SG4 predicts that the Ba_Sr defect in Cu2LaSrAs2 (P-3m1, No. 164) (1 of 4 replaced) has an average DOS within approximately ±0.4 eV of the Fermi level of 0.401 states/eV per atom.